Relaxed structures from a DFT study of these cases, among others:
- the reaction 1/2 O2(g) → O(surface) on initially bare TiN(100), after adsorbing 1.4 O per nm²
- the reaction O(g) → O(surface) on initially bare TiN(100), after adsorbing 1.4 O per nm²
- the reaction H2O(g) → O(surface) + H2(g) on initially bare TiN(100), after adsorbing 1.4 O per nm²
- the removal of one surface atom as TiO(g) on initially bare TiN(100), after adsorbing 1.4 O per nm²
- the removal of one surface atom as NO(g) on initially bare TiN(100), after adsorbing 1.4 O per nm²
- the removal of one surface atom as Ti(g) on bare TiN(100)
- the reaction 1/2 O2(g) → O(surface) on initially bare TiN(100), after adsorbing 2.8 O per nm²
- the reaction O(g) → O(surface) on initially bare TiN(100), after adsorbing 2.8 O per nm²

They can include metastable forms and reference structures, such as a clean host or a free molecule. Learned potentials proposed many of the starting structures, and made any amorphous part.

The surface at one coverage (N32OTi32), relaxed in r2SCAN+rVV10 with the first 32 atoms held:
65
Lattice="8.4487 0 0 0 8.4487 0 0 0 26" pbc="T T F"
N 0 0 2
Ti 2.112 0 2
N 4.224 0 2
Ti 6.337 0 2
Ti 0 2.112 2
N 2.112 2.112 2
Ti 4.224 2.112 2
N 6.337 2.112 2
N 0 4.224 2
Ti 2.112 4.224 2
N 4.224 4.224 2
Ti 6.337 4.224 2
Ti 0 6.337 2
N 2.112 6.337 2
Ti 4.224 6.337 2
N 6.337 6.337 2
Ti 0 0 4.112
N 2.112 0 4.112
Ti 4.224 0 4.112
N 6.337 0 4.112
N 0 2.112 4.112
Ti 2.112 2.112 4.112
N 4.224 2.112 4.112
Ti 6.337 2.112 4.112
Ti 0 4.224 4.112
N 2.112 4.224 4.112
Ti 4.224 4.224 4.112
N 6.337 4.224 4.112
N 0 6.337 4.112
Ti 2.112 6.337 4.112
N 4.224 6.337 4.112
Ti 6.337 6.337 4.112
Ti 2.17 0 6.216
N 4.224 0 6.218
Ti 6.279 0 6.216
Ti 0 2.108 6.221
N 2.112 2.112 6.241
Ti 4.224 2.054 6.215
N 6.337 2.112 6.241
N 0 4.224 6.237
Ti 2.116 4.224 6.221
Ti 6.333 4.224 6.221
Ti 0 6.341 6.221
N 2.112 6.337 6.241
N 6.337 6.337 6.241
Ti 4.224 6.394 6.216
N 0 0 6.253
N 4.224 4.224 6.253
Ti 0 0 8.233
Ti 2.109 2.115 8.23
Ti 6.339 2.115 8.23
Ti 0 4.225 8.23
Ti 4.224 4.224 8.233
Ti 2.11 6.334 8.23
Ti 6.339 6.334 8.23
N 2.092 0 8.34
N 6.357 0 8.34
N 4.224 2.132 8.34
N 4.224 6.317 8.34
N 0 2.106 8.378
N 2.119 4.224 8.378
N 6.33 4.225 8.378
N 0 6.343 8.378
Ti 4.224 0.001 8.846
O 4.227 0.004 10.479

The surface at one coverage (N32O2Ti32), relaxed in r2SCAN+rVV10 with the first 32 atoms held:
66
Lattice="8.4487 0 0 0 8.4487 0 0 0 26" pbc="T T F"
N 0 0 2
Ti 2.112 0 2
N 4.224 0 2
Ti 6.337 0 2
Ti 0 2.112 2
N 2.112 2.112 2
Ti 4.224 2.112 2
N 6.337 2.112 2
N 0 4.224 2
Ti 2.112 4.224 2
N 4.224 4.224 2
Ti 6.337 4.224 2
Ti 0 6.337 2
N 2.112 6.337 2
Ti 4.224 6.337 2
N 6.337 6.337 2
Ti 0 0 4.112
N 2.112 0 4.112
Ti 4.224 0 4.112
N 6.337 0 4.112
N 0 2.112 4.112
Ti 2.112 2.112 4.112
N 4.224 2.112 4.112
Ti 6.337 2.112 4.112
Ti 0 4.224 4.112
N 2.112 4.224 4.112
Ti 4.224 4.224 4.112
N 6.337 4.224 4.112
N 0 6.337 4.112
Ti 2.112 6.337 4.112
N 4.224 6.337 4.112
Ti 6.337 6.337 4.112
Ti 2.166 0 6.216
N 4.224 0 6.221
Ti 6.282 0 6.216
N 2.112 2.112 6.244
Ti 4.224 2.058 6.216
N 6.337 2.112 6.244
Ti 0 2.166 6.216
N 0 4.224 6.221
Ti 2.058 4.224 6.216
Ti 6.391 4.224 6.216
Ti 0 6.282 6.216
N 2.112 6.337 6.244
N 6.337 6.337 6.244
Ti 4.224 6.391 6.216
N 0 0 6.271
N 4.224 4.224 6.271
Ti 0.001 0 8.232
Ti 2.112 2.113 8.231
Ti 6.337 2.112 8.231
Ti 4.225 4.224 8.232
Ti 2.113 6.336 8.231
Ti 6.336 6.337 8.231
N 2.085 0 8.336
N 6.364 0 8.335
N 0 2.085 8.336
N 4.224 2.14 8.335
N 2.14 4.224 8.335
N 6.309 4.224 8.336
N 4.224 6.309 8.336
N 0 6.364 8.335
Ti 4.224 0.001 8.838
Ti 0 4.225 8.838
O 4.228 0.003 10.461
O 0.004 4.228 10.461

The surface at one coverage (N32O4Ti32), relaxed in r2SCAN+rVV10 with the first 32 atoms held:
68
Lattice="8.4487 0 0 0 8.4487 0 0 0 26" pbc="T T F"
N 0 0 2
Ti 2.112 0 2
N 4.224 0 2
Ti 6.337 0 2
Ti 0 2.112 2
N 2.112 2.112 2
Ti 4.224 2.112 2
N 6.337 2.112 2
N 0 4.224 2
Ti 2.112 4.224 2
N 4.224 4.224 2
Ti 6.337 4.224 2
Ti 0 6.337 2
N 2.112 6.337 2
Ti 4.224 6.337 2
N 6.337 6.337 2
Ti 0 0 4.112
N 2.112 0 4.112
Ti 4.224 0 4.112
N 6.337 0 4.112
N 0 2.112 4.112
Ti 2.112 2.112 4.112
N 4.224 2.112 4.112
Ti 6.337 2.112 4.112
Ti 0 4.224 4.112
N 2.112 4.224 4.112
Ti 4.224 4.224 4.112
N 6.337 4.224 4.112
N 0 6.337 4.112
Ti 2.112 6.337 4.112
N 4.224 6.337 4.112
Ti 6.337 6.337 4.112
N 0 0 6.194
Ti 2.046 0.066 6.232
Ti 0.066 2.046 6.232
N 2.112 2.112 6.194
Ti 4.158 2.179 6.232
Ti 2.179 4.158 6.232
N 4.224 4.224 6.194
Ti 6.27 4.291 6.232
Ti 4.291 6.27 6.232
N 6.337 6.337 6.194
Ti 8.382 6.403 6.232
Ti 6.403 8.382 6.232
N 4.224 0 6.251
N 6.337 2.112 6.251
N 0 4.224 6.251
N 2.112 6.337 6.251
Ti 4.224 0 8.181
Ti 6.337 2.112 8.181
Ti 0 4.225 8.181
Ti 2.113 6.337 8.181
N 6.25 0.087 8.32
N 4.311 2.025 8.32
N 8.362 2.199 8.32
N 6.424 4.137 8.32
N 2.025 4.311 8.32
N 0.087 6.249 8.32
N 4.137 6.423 8.32
N 2.199 8.362 8.32
Ti 1.057 1.056 9.345
Ti 3.169 3.169 9.345
Ti 5.281 5.281 9.345
Ti 7.393 7.393 9.345
O -0.001 0.002 10.369
O 2.111 2.114 10.369
O 4.224 4.226 10.369
O 6.335 6.339 10.369

The surface at one coverage (N32O6Ti32), relaxed in r2SCAN+rVV10 with the first 32 atoms held:
70
Lattice="8.4487 0 0 0 8.4487 0 0 0 26" pbc="T T F"
N 0 0 2
Ti 2.112 0 2
N 4.224 0 2
Ti 6.337 0 2
Ti 0 2.112 2
N 2.112 2.112 2
Ti 4.224 2.112 2
N 6.337 2.112 2
N 0 4.224 2
Ti 2.112 4.224 2
N 4.224 4.224 2
Ti 6.337 4.224 2
Ti 0 6.337 2
N 2.112 6.337 2
Ti 4.224 6.337 2
N 6.337 6.337 2
Ti 0 0 4.112
N 2.112 0 4.112
Ti 4.224 0 4.112
N 6.337 0 4.112
N 0 2.112 4.112
Ti 2.112 2.112 4.112
N 4.224 2.112 4.112
Ti 6.337 2.112 4.112
Ti 0 4.224 4.112
N 2.112 4.224 4.112
Ti 4.224 4.224 4.112
N 6.337 4.224 4.112
N 0 6.337 4.112
Ti 2.112 6.337 4.112
N 4.224 6.337 4.112
Ti 6.337 6.337 4.112
N 4.228 0.021 6.186
N 2.133 2.115 6.186
N 6.336 2.122 6.232
N 4.234 4.223 6.232
N 8.446 4.216 6.182
Ti 8.361 6.248 6.229
N 2.111 6.33 6.245
N 6.328 6.334 6.182
N 8.442 8.448 6.245
Ti 6.26 0.001 6.304
Ti 2.191 0.079 6.315
Ti 0.014 2.186 6.273
Ti 2.113 4.147 6.305
Ti 6.344 4.232 6.342
Ti 4.299 6.351 6.273
Ti 4.223 2.111 6.409
Ti 2.092 6.382 8.194
N 1.955 8.291 8.184
Ti 0.045 8.429 8.194
N 6.412 0.084 8.259
N 8.406 1.999 8.306
N 4.314 2.202 8.328
N 6.281 4.169 8.288
N 2.196 4.3 8.259
N 4.111 6.294 8.306
N 0.06 6.397 8.298
Ti 6.41 2.115 8.653
Ti 4.227 4.298 8.653
Ti 1.165 3.084 9.375
Ti 7.394 5.281 9.387
Ti 5.197 7.502 9.375
Ti 4.03 1.917 10.193
O 6.004 2.015 10.338
O 4.127 3.892 10.338
O 0.07 4.201 10.31
O 6.313 6.406 10.31
O 4.16 0.055 10.41
O 2.167 2.048 10.41

The surface at one coverage (N32O8Ti32), relaxed in r2SCAN+rVV10 with the first 32 atoms held:
72
Lattice="8.4487 0 0 0 8.4487 0 0 0 26" pbc="T T F"
N 0 0 2
Ti 2.112 0 2
N 4.224 0 2
Ti 6.337 0 2
Ti 0 2.112 2
N 2.112 2.112 2
Ti 4.224 2.112 2
N 6.337 2.112 2
N 0 4.224 2
Ti 2.112 4.224 2
N 4.224 4.224 2
Ti 6.337 4.224 2
Ti 0 6.337 2
N 2.112 6.337 2
Ti 4.224 6.337 2
N 6.337 6.337 2
Ti 0 0 4.112
N 2.112 0 4.112
Ti 4.224 0 4.112
N 6.337 0 4.112
N 0 2.112 4.112
Ti 2.112 2.112 4.112
N 4.224 2.112 4.112
Ti 6.337 2.112 4.112
Ti 0 4.224 4.112
N 2.112 4.224 4.112
Ti 4.224 4.224 4.112
N 6.337 4.224 4.112
N 0 6.337 4.112
Ti 2.112 6.337 4.112
N 4.224 6.337 4.112
Ti 6.337 6.337 4.112
N 2.12 2.117 6.19
N 6.324 2.133 6.24
N 0.025 4.218 6.155
N 4.21 4.241 6.193
N 2.126 6.319 6.193
N 6.312 6.343 6.155
N 0.012 8.427 6.241
N 4.217 8.444 6.191
Ti 0.05 2.139 6.336
Ti 6.286 8.421 6.336
Ti 6.327 4.271 6.433
Ti 0.009 6.29 6.433
Ti 4.195 2.14 6.488
Ti 2.117 4.234 6.541
Ti 4.219 6.326 6.541
Ti 2.141 8.421 6.488
N 6.407 0.121 8.257
N 8.378 1.992 8.257
N 4.359 2.172 8.323
N 6.447 4.177 8.263
N 8.339 6.384 8.264
N 1.978 8.389 8.323
N 2.049 4.176 8.401
N 4.286 6.383 8.401
Ti 6.378 2.221 8.573
Ti 8.407 8.34 8.573
Ti 1.059 2.945 9.466
Ti 3.167 5.28 9.53
Ti 7.393 5.28 9.466
Ti 5.277 7.614 9.464
Ti 4.15 2.257 10.172
Ti 2.187 8.305 10.172
O 6.004 2.152 10.317
O 0.332 8.409 10.317
O 0.043 4.113 10.378
O 6.294 6.448 10.377
O 4.117 0.224 10.466
O 2.221 1.889 10.468
O 3.959 4.058 10.572
O 2.376 6.503 10.572

The surface at one coverage (N32O12Ti32), relaxed in r2SCAN+rVV10 with the first 32 atoms held:
76
Lattice="8.4487 0 0 0 8.4487 0 0 0 26" pbc="T T F"
N 0 0 2
Ti 2.112 0 2
N 4.224 0 2
Ti 6.337 0 2
Ti 0 2.112 2
N 2.112 2.112 2
Ti 4.224 2.112 2
N 6.337 2.112 2
N 0 4.224 2
Ti 2.112 4.224 2
N 4.224 4.224 2
Ti 6.337 4.224 2
Ti 0 6.337 2
N 2.112 6.337 2
Ti 4.224 6.337 2
N 6.337 6.337 2
Ti 0 0 4.112
N 2.112 0 4.112
Ti 4.224 0 4.112
N 6.337 0 4.112
N 0 2.112 4.112
Ti 2.112 2.112 4.112
N 4.224 2.112 4.112
Ti 6.337 2.112 4.112
Ti 0 4.224 4.112
N 2.112 4.224 4.112
Ti 4.224 4.224 4.112
N 6.337 4.224 4.112
N 0 6.337 4.112
Ti 2.112 6.337 4.112
N 4.224 6.337 4.112
Ti 6.337 6.337 4.112
N 2.109 2.116 6.239
N 6.333 2.116 6.239
N 0.007 4.237 6.15
N 4.231 4.237 6.15
N 2.113 6.34 6.202
N 6.337 6.341 6.202
N 4.22 8.439 6.157
N 8.444 8.439 6.157
Ti 0 6.338 6.313
Ti 4.223 6.338 6.312
Ti 2.114 8.384 6.255
Ti 6.338 8.383 6.255
Ti 4.225 2.109 6.381
Ti 8.447 2.109 6.382
Ti 2.113 4.297 6.371
Ti 6.338 4.299 6.369
O 2.073 0.08 8.183
O 6.297 0.08 8.182
N 2.16 4.122 8.238
N 6.386 4.123 8.236
N 4.219 2.07 8.329
N 8.444 2.069 8.331
O 0.013 6.354 8.349
O 4.236 6.35 8.349
Ti 2.106 2.167 8.39
Ti 6.332 2.168 8.381
Ti 3.222 5.086 9.423
Ti 7.448 5.088 9.421
Ti 1.094 7.541 9.394
Ti 5.317 7.538 9.391
Ti 4.163 2.066 10.236
Ti 8.369 2.065 10.239
O 2.13 6.316 10.241
O 6.356 6.315 10.239
O 2.169 2.016 10.258
O 6.382 2.018 10.26
O 0.173 0.144 10.466
O 4.399 0.141 10.463
O 4.116 3.956 10.494
O 8.335 3.955 10.495
N 4.314 2.024 12.643
N 8.433 2.014 12.646
N 0.034 1.986 13.736
N 4.483 2.01 13.722

The surface at one coverage (N32O12Ti32), relaxed in r2SCAN+rVV10 with the first 32 atoms held:
76
Lattice="8.4487 0 0 0 8.4487 0 0 0 26" pbc="T T F"
N 0 0 2
Ti 2.112 0 2
N 4.224 0 2
Ti 6.337 0 2
Ti 0 2.112 2
N 2.112 2.112 2
Ti 4.224 2.112 2
N 6.337 2.112 2
N 0 4.224 2
Ti 2.112 4.224 2
N 4.224 4.224 2
Ti 6.337 4.224 2
Ti 0 6.337 2
N 2.112 6.337 2
Ti 4.224 6.337 2
N 6.337 6.337 2
Ti 0 0 4.112
N 2.112 0 4.112
Ti 4.224 0 4.112
N 6.337 0 4.112
N 0 2.112 4.112
Ti 2.112 2.112 4.112
N 4.224 2.112 4.112
Ti 6.337 2.112 4.112
Ti 0 4.224 4.112
N 2.112 4.224 4.112
Ti 4.224 4.224 4.112
N 6.337 4.224 4.112
N 0 6.337 4.112
Ti 2.112 6.337 4.112
N 4.224 6.337 4.112
Ti 6.337 6.337 4.112
N 2.109 2.116 6.24
N 6.333 2.116 6.239
N 0.007 4.237 6.15
N 4.231 4.237 6.151
N 2.113 6.34 6.202
N 6.337 6.34 6.202
N 4.22 8.439 6.157
N 8.444 8.439 6.157
Ti 0.001 6.338 6.31
Ti 4.224 6.339 6.311
Ti 2.114 8.385 6.255
Ti 6.338 8.383 6.255
Ti -0.001 2.109 6.38
Ti 4.224 2.109 6.381
Ti 2.113 4.296 6.373
Ti 6.337 4.298 6.372
O 2.072 0.08 8.183
O 6.298 0.08 8.183
N 2.16 4.122 8.238
N 6.386 4.123 8.237
N 4.22 2.068 8.33
N 8.444 2.07 8.332
Ti 2.104 2.166 8.39
Ti 6.336 2.167 8.38
O 0.013 6.351 8.35
O 4.237 6.354 8.351
Ti 3.224 5.089 9.422
Ti 7.449 5.087 9.423
Ti 1.094 7.539 9.393
Ti 5.319 7.54 9.395
Ti 4.16 2.067 10.235
Ti 8.367 2.065 10.24
O 2.132 6.316 10.241
O 6.358 6.316 10.241
O 2.173 2.017 10.259
O 6.388 2.017 10.259
O 0.174 0.143 10.464
O 4.404 0.145 10.469
O 4.121 3.96 10.488
O 8.337 3.955 10.497
N 0.004 2.002 12.646
N 4.329 2.054 12.641
N 0.092 1.966 13.734
N 4.497 2.064 13.72

The surface at one coverage (N32O16Ti32), relaxed in r2SCAN+rVV10 with the first 32 atoms held:
80
Lattice="8.4487 0 0 0 8.4487 0 0 0 26" pbc="T T F"
N 0 0 2
Ti 2.112 0 2
N 4.224 0 2
Ti 6.337 0 2
Ti 0 2.112 2
N 2.112 2.112 2
Ti 4.224 2.112 2
N 6.337 2.112 2
N 0 4.224 2
Ti 2.112 4.224 2
N 4.224 4.224 2
Ti 6.337 4.224 2
Ti 0 6.337 2
N 2.112 6.337 2
Ti 4.224 6.337 2
N 6.337 6.337 2
Ti 0 0 4.112
N 2.112 0 4.112
Ti 4.224 0 4.112
N 6.337 0 4.112
N 0 2.112 4.112
Ti 2.112 2.112 4.112
N 4.224 2.112 4.112
Ti 6.337 2.112 4.112
Ti 0 4.224 4.112
N 2.112 4.224 4.112
Ti 4.224 4.224 4.112
N 6.337 4.224 4.112
N 0 6.337 4.112
Ti 2.112 6.337 4.112
N 4.224 6.337 4.112
Ti 6.337 6.337 4.112
N 4.203 0.022 6.165
Ti 0.001 2.113 6.221
N 2.134 2.09 6.165
N 6.317 2.131 6.174
Ti 2.11 4.222 6.215
N 4.243 4.206 6.175
N 8.426 4.246 6.165
Ti 4.227 6.339 6.215
N 6.359 6.315 6.165
N 2.094 6.355 6.175
N 0.019 8.43 6.174
Ti 6.335 8.448 6.221
Ti 2.112 0 6.409
Ti 4.224 2.112 6.409
Ti 6.337 4.224 6.409
Ti 0 6.337 6.409
N 0.028 2.14 8.228
N 2.072 4.184 8.226
N 4.263 6.375 8.226
N 6.309 8.421 8.228
O 2.117 0.006 8.324
O 4.219 2.106 8.324
O 6.343 4.229 8.324
O 8.443 6.331 8.324
N 0.047 2.16 9.367
N 2.044 4.157 9.362
N 4.29 6.403 9.362
N 6.289 8.402 9.367
Ti 2.113 -0.001 10.057
Ti 4.224 2.113 10.057
Ti 6.335 4.225 10.057
Ti 0.001 6.336 10.057
O 6.117 2.332 10.548
O 4.434 4.015 10.531
O 1.902 6.546 10.531
O 0.219 8.23 10.548
O 3.996 0.229 10.572
O 2.34 1.884 10.571
O 8.22 4.453 10.572
O 6.565 6.109 10.572
Ti 7.393 1.056 11.173
Ti 1.055 3.168 11.155
Ti 3.168 5.281 11.181
Ti 5.281 7.394 11.156
O 6.34 0.003 12.176
O 8.446 2.109 12.175
O 2.115 4.227 12.178
O 4.222 6.334 12.179
